{"compound": "reaction HfCp(NH)* → Hf(NH)* + (Cp)* on Hf/N-terminated HfN(100)", "method": "harmonic transition-state theory on r²SCAN+rVV10//rev-vdW-DF2", "remark": "the same calculation in rev-vdW-DF2 missed its lab check on barriers", "log10 of the forward rate constant in s⁻¹ (200 °C)": -4.7, "log10 of the forward rate constant in s⁻¹ (300 °C)": -1.5, "log10 of the forward rate constant in s⁻¹ (400 °C)": 0.6, "log10 of the backward rate constant in s⁻¹ (300 °C, per site at unit coverages)": 6.8}
{"compound": "P42/nmc tetragonal HfO2 containing 6.25% barium and 12.5% niobium on the metal sites", "system": "fully relaxed, single Hf26Nb4Ba2O64 SQS", "method": "PBEsol", "remark": "not checked against measurements; the tetragonal cell is distorted, and is tetragonal only on average; the cell is held, and may deform if free", "mean optical permittivity": 5.22}